- Nb2MoCN2 in No. 156, neutral nitrogen on the carbon site, supercell size: 24 atoms, reference: pure elements: MACE-MPA-0 (machine-learned potential) E_form -1.80 eV
- Sc2SbTe in No. 160: DFT (PBEsol) mean atomic volume 24.7 Å3/atom
- Ga4NP2As in No. 115, sulfur-for-phosphorus substitution, 1/8 substitution: r2SCAN meta-GGA unit cell dimension a 3.750 Å, lattice constant c 10.45 Å, mean dopant-site bond length (CN = 4) 2.413 Å, ΔV_atom/V_atom 0.663 %
- GaAlBP3 in No. 156, neutral boron on the gallium site, simulation box of 54 atoms: r2SCAN meta-GGA calculated largest spacing between adjacent energy levels near the Fermi level 1.295 eV, calculated electronic gap between occupied and empty levels 1.295 eV